crystal	case	method	remark	result
W at the (11-23)[1-100] symmetric tilt grain boundary in hcp Ru	one solute atom per 0.83 nm²	DFT-PBEsol	only its sign in r2SCAN was checked against measurements	Rice-Wang change in the work of separation per solute atom (negative if embrittling) (solute left where the cleavage finds it) 0.56 eV
S at the Σ9 (221)[1-10] symmetric tilt grain boundary in fcc Rh	one solute atom per 0.87 nm²	DFT-r2SCAN	only its sign was checked against measurements; the host has moments that may be an artifact	Rice-Wang change in the work of separation per solute atom (negative if embrittling) (solute at its most stable site on either fracture surface) -1.88 eV; change in the work of separation per area (solute at its most stable site on either fracture surface) -0.35 J/m²
interstitial H atom at the coincidence interface formed by the Al₃Sc(111) and Ru(0001) surfaces	interfacial solute density of one atom per 0.87 nm², 3:13 surface cells in coincidence at 16.1°, ruthenium layer strained by 2.7% and 2.7%	DFT-PBEsol	the same calculation in r2SCAN missed its lab check; an idealized interface, with no sites tried inside the Ru; the conductor would break within itself first	Rice-Wang change in the work of separation per solute atom (negative if embrittling) (solute on the Ru fracture surface) -0.72 eV
Cl-doped Σ9 (221)[11̄0] symmetric tilt grain boundary of fcc Ir	one segregated atom for every 0.89 nm² of boundary	DFT-r2SCAN	only its sign was checked against measurements	Rice-Wang change in the work of separation per solute atom (negative if embrittling) (solute at its most stable site on either fracture surface) -4.97 eV; change in the work of separation per area (solute at its most stable site on either fracture surface) -0.90 J/m²
Mg substituting for Al at the Σ3 (112)[1-10] symmetric tilt grain boundary in CsCl-type NiAl	one solute atom per 0.80 nm²	DFT-r2SCAN	not checked against measurements	Rice-Wang change in the work of separation per solute atom (negative if embrittling) (solute at its most stable site on either fracture surface) -0.70 eV; change in the work of separation per area (solute at its most stable site on either fracture surface) -0.14 J/m²; free-surface segregation energy from a substitutional site in bulk NiAl (negative if bound) (solute at its most stable site on either fracture surface) -0.80 eV
Cl_Ni substitutional defect at the Σ11 (113) symmetric [11̄0]-tilt grain boundary in fluorite NiSi₂	one segregated atom for every 0.72 nm² of boundary	DFT-PBEsol	not checked against measurements	Rice-Wang change in the work of separation per solute atom (negative if embrittling) (solute left where the cleavage finds it) -2.85 eV
S at the Σ11 (113)[11̄0] symmetric tilt grain boundary of fcc Cu	one segregated atom for every 0.85 nm² of boundary	RPBE	only its sign in r2SCAN was checked against measurements	Rice-Wang change in the work of separation per solute atom (negative if embrittling) (solute left where the cleavage finds it) -1.52 eV
Th at the coincidence heterointerface of Ir(111) on Si-terminated 3C-SiC(111)	area per solute 0.77 nm², supercell with 4:3 surface cells, rotation angle 30°, in-plane strains in SiC of 1.9% and 1.9%	DFT-PBEsol	the same calculation in r2SCAN missed its lab check; an idealized interface, with no sites tried inside the SiC; the conductor would break within itself first	Rice-Wang change in the work of separation per solute atom (negative if embrittling) (solute on the Ir fracture surface) -2.43 eV
interstitial N at the metastable form of the coincidence interface of Al-terminated θ-CuAl2(001) with Ta-terminated WC-type TaN(0001)	one solute atom per 1.08 nm², matched at 3:15 surface cells, rotated by 15°, TaN strained by 0.1% and -3.7%	RPBE	the same calculation in r2SCAN missed its lab check; an idealized interface, with no sites tried inside the TaN; the clean interface may be only metastable; the conductor would break within itself first; the fracture surfaces are metastable	Rice-Wang change in the work of separation per solute atom (negative if embrittling) (solute on the TaN fracture surface) -1.00 eV
H at the coincidence interface of Mo(110) with Si-terminated 3C-SiC(111)	one solute atom per 0.84 nm², matched at 6:5 surface cells, rotated by 19.5°, SiC strained by 2.3% and 0.2%	DFT-r2SCAN	this method missed its lab check; an idealized interface, with no sites tried inside the SiC	Rice-Wang change in the work of separation per solute atom (negative if embrittling) (solute on the Mo fracture surface) -0.75 eV; change in the work of separation per area (solute on the Mo fracture surface) -0.14 J/m²
N interstitial solute at the (101) TB in MnP-type NiSi	one segregated atom for every 1.01 nm² of boundary	DFT-r2SCAN	not checked against measurements; the fracture surfaces are metastable	Rice-Wang change in the work of separation per solute atom (negative if embrittling) (solute at its most stable site on either fracture surface) -1.40 eV; change in the work of separation per area (solute at its most stable site on either fracture surface) -0.22 J/m²; free-surface segregation energy from an interstitial site in bulk NiSi (negative if bound) (solute at its most stable site on either fracture surface) -2.50 eV
Cu-doped Σ19 (116)[11̄0] symmetric tilt grain boundary in bcc Mo	one segregated atom for every 0.61 nm² of boundary	DFT-r2SCAN	only its sign was checked against measurements	Rice-Wang change in the work of separation per solute atom (negative if embrittling) (solute at its most stable site on either fracture surface) -0.43 eV; change in the work of separation per area (solute at its most stable site on either fracture surface) -0.11 J/m²
interstitial H at the coherent interface of C54 TiSi2(001) with O-terminated α-quartz SiO2(0001)	1 solute per 0.59 nm², 1:1 surface-cell coincidence, twist 0.1°, SiO₂ strain -2.9% and -3.4%, axes set so that a < b < c	DFT-r2SCAN	this method missed its lab check; an idealized interface, with no sites tried inside the SiO2; the host has moments that may be an artifact; the conductor would break within itself first; the fracture surfaces are metastable; the bare oxygen-rich face may have a lower form	Rice-Wang change in the work of separation per solute atom (negative if embrittling) (solute on the TiSi2 fracture surface) -0.53 eV; change in the work of separation per area (solute on the TiSi2 fracture surface) -0.14 J/m²
Sn at the coincidence interface of Al(111) with Al2-terminated α-Al2O3(0001)	area per solute 0.83 nm², supercell with 3:1 surface cells, rotation angle 30°, in-plane strains in Al₂O₃ of 2.8% and 2.8%	DFT-PBEsol	the same calculation in r2SCAN missed its lab check; an idealized interface, with no sites tried inside the Al2O3; the interface's composition is only metastable; the fracture surfaces are metastable; the conductor would break within itself first	Rice-Wang change in the work of separation per solute atom (negative if embrittling) (solute on the Al2O3 fracture surface) -1.13 eV
substitutional Si at the Rh site of the Σ5 (310)[001] symmetric tilt grain boundary in CsCl-type RhAl	one segregated atom for every 0.84 nm² of boundary	RPBE	not checked against measurements	Rice-Wang change in the work of separation per solute atom (negative if embrittling) (solute at its most stable site on either fracture surface) -0.78 eV
chlorine segregated at the Cu(111)∥C-terminated 3C-SiC(1̄1̄1̄) coincidence interface	area per solute 0.72 nm², supercell with 13:9 surface cells, rotation angle 13.9°, in-plane strains in SiC of -1.4% and -1.4%	RPBE	the same calculation in r2SCAN missed its lab check; an idealized interface, with no sites tried inside the SiC	Rice-Wang change in the work of separation per solute atom (negative if embrittling) (solute on the Cu fracture surface) -2.71 eV
C at the Ru(0001)/TiN(111) coincidence interface with N-terminated TiN	area per solute 1.01 nm², supercell with 16:13 surface cells, rotation angle 13.9°, in-plane strains in TiN of 0.3% and 0.3%	DFT-PBEsol	the same calculation in r2SCAN missed its lab check; an idealized interface, with no sites tried inside the TiN	Rice-Wang change in the work of separation per solute atom (negative if embrittling) (solute on the Ru fracture surface) -1.17 eV
interfacial Si in the Rh(111)/N-TiN(111) coincidence interface (N-terminated TiN)	area per solute 1.00 nm², supercell with 16:13 surface cells, rotation angle 13.9°, in-plane strains in TiN of -0.4% and -0.4%	DFT-PBEsol	the same calculation in r2SCAN missed its lab check; an idealized interface, with no sites tried inside the TiN	Rice-Wang change in the work of separation per solute atom (negative if embrittling) (solute on the TiN fracture surface) -0.56 eV
Cl substituting for Al at the metastable form of the coincidence interface of RuAl(110) with O-terminated α-quartz SiO2(0001)	one solute atom per 1.26 nm², matched at 10:6 surface cells, rotated by 0°, SiO2 strained by 1.1% and -1%	DFT-r2SCAN	this method missed its lab check; an idealized interface, with no sites tried inside the SiO2; the partner has distorted; the clean interface may be only metastable; may not be fully relaxed; the host has moments that may be an artifact; the interface was relaxed in a higher electronic state; the conductor would break within itself first; the fracture surfaces are metastable; the bare oxygen-rich face may have a lower form	Rice-Wang change in the work of separation per solute atom (negative if embrittling) (solute on the RuAl fracture surface) -1.55 eV; change in the work of separation per area (solute on the RuAl fracture surface) -0.20 J/m²
Al₃Sc(111) / TaN(0001) (WC type, Ta-terminated) coincidence interface containing interstitial B	area per solute 0.87 nm², supercell with 1:4 surface cells, rotation angle 0°, in-plane strains in TaN of -1.6% and -1.6%	RPBE	the same calculation in r2SCAN missed its lab check; an idealized interface, with no sites tried inside the TaN; the conductor would break within itself first	Rice-Wang change in the work of separation per solute atom (negative if embrittling) (solute on the TaN fracture surface) -0.47 eV
Mo-site Mn at the symmetric tilt grain boundary with (112) boundary plane and [11̄0] tilt axis in C11b MoSi₂	one segregated atom for every 0.82 nm² of boundary	DFT-PBEsol	not checked against measurements	Rice-Wang change in the work of separation per solute atom (negative if embrittling) (solute at its most stable site on either fracture surface) -0.59 eV
interfacial Ti at coincident Ru(0001)/w-AlN(0001̄) (N-terminated)	area per solute 0.76 nm², supercell with 4:3 surface cells, rotation angle 30°, in-plane strains in AlN of 0.5% and 0.5%	RPBE	the same calculation in r2SCAN missed its lab check; an idealized interface, with no sites tried inside the AlN; includes a transfer of charge that parted faces wouldn't have	Rice-Wang change in the work of separation per solute atom (negative if embrittling) (solute on the AlN fracture surface) -2.87 eV
interfacial S in the Ir(111)/N-TiN(111) coincidence interface (N-terminated TiN)	area per solute 1.02 nm², supercell with 16:13 surface cells, rotation angle 13.9°, in-plane strains in TiN of 0.8% and 0.8%	DFT-r2SCAN	this method missed its lab check; an idealized interface, with no sites tried inside the TiN	Rice-Wang change in the work of separation per solute atom (negative if embrittling) (solute on the TiN fracture surface) 0.59 eV; change in the work of separation per area (solute on the TiN fracture surface) 0.09 J/m²
(103)[010] symmetric tilt GB of C11b WSi₂ with an interstitial C solute	one segregated atom for every 1.00 nm² of boundary	RPBE	not checked against measurements	Rice-Wang change in the work of separation per solute atom (negative if embrittling) (solute at its most stable site on either fracture surface) -1.91 eV
Al (fcc) sigma-7 (321)[1̄11] symmetric tilt grain boundary with Hg solute	one segregated atom for every 1.19 nm² of boundary	DFT-r2SCAN	only its sign was checked against measurements	Rice-Wang change in the work of separation per solute atom (negative if embrittling) (solute at its most stable site on either fracture surface) -0.59 eV; change in the work of separation per area (solute at its most stable site on either fracture surface) -0.08 J/m²
Cu_Si substitutional defect at the Σ11 (113) symmetric [11̄0]-tilt grain boundary in fluorite CoSi₂	one segregated atom for every 0.94 nm² of boundary	RPBE	not checked against measurements; the fracture surfaces are metastable	Rice-Wang change in the work of separation per solute atom (negative if embrittling) (solute at its most stable site on either fracture surface) -0.28 eV
S substituting for Ni at the coincidence interface of Pnma NiSi(010) with Ta-terminated WC-type TaN(0001)	one solute atom per 1.42 nm², matched at 5:19 surface cells, rotated by 7.4°, TaN strained by 3.5% and -3%	RPBE	the same calculation in r2SCAN missed its lab check; an idealized interface, with no sites tried inside the TaN; the conductor would break within itself first	Rice-Wang change in the work of separation per solute atom (negative if embrittling) (solute on the TaN fracture surface) -3.54 eV
Ag at the Cu(111)/Ta₂N(0001) coincidence interface (trigonal Ta₂N, Ta-terminated)	area per solute 0.72 nm², supercell with 13:9 surface cells, rotation angle 13.9°, in-plane strains in Ta₂N of -1.2% and -1.2%	DFT-r2SCAN	this method missed its lab check; an idealized interface, with no sites tried inside the Ta2N; the conductor would break within itself first	Rice-Wang change in the work of separation per solute atom (negative if embrittling) (solute on the Cu fracture surface) -0.45 eV; change in the work of separation per area (solute on the Cu fracture surface) -0.10 J/m²
nitrogen segregated at the Ru(0001)∥O-terminated α-quartz SiO₂(0001) coincidence interface	area per solute 0.82 nm², supercell with 13:4 surface cells, rotation angle 13.9°, in-plane strains in SiO₂ of -0.9% and -0.9%	DFT-r2SCAN	this method missed its lab check; an idealized interface, with no sites tried inside the SiO2; the fracture surfaces are metastable; the bare oxygen-rich face may have a lower form	Rice-Wang change in the work of separation per solute atom (negative if embrittling) (solute on the Ru fracture surface) -1.19 eV; change in the work of separation per area (solute on the Ru fracture surface) -0.23 J/m²
Cl substituting for Ru at the coincidence interface of RuAl(110) with Ta-terminated WC-type TaN(0001)	one solute atom per 1.51 nm², matched at 6:10 surface cells, rotated by 24.7°, TaN strained by 1.6% and -0.5%	RPBE	the same calculation in r2SCAN missed its lab check; an idealized interface, with no sites tried inside the TaN; the conductor would break within itself first	Rice-Wang change in the work of separation per solute atom (negative if embrittling) (solute on the RuAl fracture surface) -3.93 eV
O at the Cu(111)/bcc Ta(110) coincidence interface	interfacial solute density of one atom per 0.78 nm², 14:10 surface cells in coincidence at 10.2°, tantalum layer strained by 3.1% and -2.7%	DFT-PBEsol	the same calculation in r2SCAN missed its lab check; an idealized interface, with no sites tried inside the Ta; the conductor would break within itself first	Rice-Wang change in the work of separation per solute atom (negative if embrittling) (solute on the Cu fracture surface) 2.30 eV
interstitial N at the metastable form of the Σ5 (310)[001] symmetric tilt grain boundary in θ-CuAl2	one segregated atom for every 0.91 nm² of boundary	RPBE	not checked against measurements; a lower structure may exist	Rice-Wang change in the work of separation per solute atom (negative if embrittling) (solute at its most stable site on either fracture surface) 0.00 eV